Formula	Space group	System	measured	Theory	Remark	Specific surface energy [J/m^2]
SeTe₂ (100)	C2	slab thickness = 14.4 Å	-	PBEsol	-	0.22
B1 sodium bromide (110)	-	slab thickness = 16.7 Å	NaBr (Fm-3m): surface energy = 0.178 J/m² ((001) face, extrapolated to 0 K, cleavage or contact angle)	PET-MAD-S 1.6+D3(BJ) (machine-learned potential)	-	0.43
CaPd2Ge2	I4/mmm	(100) surface, 4.3 Å film	-	r2SCAN	-	1.04
InGaSb2	P3m1	(11-20) surface, 9.1 Å film	-	r2SCAN	doubtful: it includes the strain energy of another functional's geometry	0.39
Mn2PdNi	P4/mmm	(110) surface, 4.1 Å film	-	PET-OMat-S (machine-learned potential)	-	1.57
WP₂ (tungsten diphosphide)	C2/m	(110) surface plane, slab thickness = 8.7 Å	-	PBEsol	-	1.60
N₂ScY (110)	P4/mmm	slab thickness = 11.7 Å	-	PBEsol	-	1.05
zinc blende cadmium(II) sulfide (110)	F4̄3m	slab thickness = 8.4 Å	-	LDA	doubtful: it includes the strain energy of another functional's geometry	0.50
ordered CdS₀.₂Se₀.₈ (100)	Imm2	slab thickness = 6.5 Å	-	r²SCAN+D3(BJ)-ATM	doubtful: it includes the strain energy of another functional's geometry	0.50
Ga₂NP (112̄0)	P3m1	slab thickness = 3.5 Å	-	PBEsol	-	0.38
ordered Ge₀.₅Si₀.₅O₂ (100)	P2₁	slab thickness = 4.4 Å	-	SevenNet-0+D3(BJ) (machine-learned potential)	-	0.56
GeSiTi (001)	C2/c	slab thickness = 4.4 Å	-	PBEsol	doubtful: it includes the strain energy of another functional's geometry	1.77
CHfNTi (110)	P4/mmm	slab thickness = 6.7 Å	-	PET-MAD-S 1.6 (machine-learned potential)	-	1.75
Al₂As₅GaIn₂ (112̄0)	R3m	slab thickness = 8.3 Å	-	PBEsol	-	0.61
HfTi2N3	C2/c	(010) surface, 9.2 Å film	-	PBEsol	-	2.94
GaN (gallium(III) nitride)	-	(101̄0) surface plane, slab thickness = 11.0 Å	-	Stillinger-Weber (force field)	-	2.09
C₃Si (112̄0)	R3m	slab thickness = 7.1 Å	-	PBE	-	2.05
w-boron nitride (112̄0)	P6₃mc	slab thickness = 6.4 Å	-	SevenNet-l3i5 (machine-learned potential)	-	2.02
rhombohedral aluminium carbide (112̄0)	-	slab thickness = 8.3 Å	-	SCAN	doubtful: it includes the strain energy of another functional's geometry	2.05
Ni4GeSi	Pmn21	(010) surface, 5.0 Å film	-	r2SCAN	doubtful: it includes the strain energy of another functional's geometry	1.96
Al4P3As	R3m	(11-20) surface, 9.8 Å film	-	BLYP	doubtful: it includes the strain energy of another functional's geometry	0.71
SrCaTi2O6	I-42m	(100) surface, 8.1 Å film	-	PBE	doubtful: it includes the strain energy of another functional's geometry	0.94
HfN₆Ti₃Zr₂ (100)	C2/m	slab thickness = 14.0 Å	-	PBEsol	-	2.79
ThCr2Si2-type Ir₂LaSi₂ (100)	-	slab thickness = 8.3 Å	-	r2SCAN	doubtful: it includes the strain energy of another functional's geometry	1.69